First-principles data

Compound  System  Method  Remark  Molecular adsorption energy (negative if bound) [eV]
clean Mo(110)  MoCl5 adsorbed on a full inhibitor layer of (dimethylamino)dimethyl(octyl)silane (bound by SiMe2(nOct)(NMe2) → SiC12H28N* + ½ H2; 2.6 per nm²), surface cell area 1.54 nm²  optB88-vdW//r²SCAN+rVV10  not checked against measurements; the adsorbed precursor is ionized, so this holds only at about one per cell  -2.34
methylated amorphous SiO2 as a model for SiOCH, with 2.8 Si–CH3 nm⁻² and 1.4 OH nm⁻²  bis(1-dimethylamino-2-propoxo)copper adsorbed on a full inhibitor layer of (dimethylamino)trimethylsilane (bound by SiMe3(NMe2) + H* → SiC3H9* + C2H7N; 0.7 per nm²), surface cell area 1.45 nm²  rev-vdW-DF2//r²SCAN+rVV10  not checked against measurements; one patch of a glass that a learned potential made; the slab may have a lower form  -0.79